Calculated properties

N on O's site with added H near the interface of amorphous SiO2 on amorphous InGaZnO4 (model 2), 3.5 Å into the amorphous InGaZnO4 from interface 2 / DFT (r2SCAN) (remark: one site in one model; the passivant doesn't stay bonded at the defect; not checked against measurements) / H binding energy with E$_F$ at the valence band edge of a-InGaZnO$_4$ (free-atom reference, positive = bound): 4.62 eV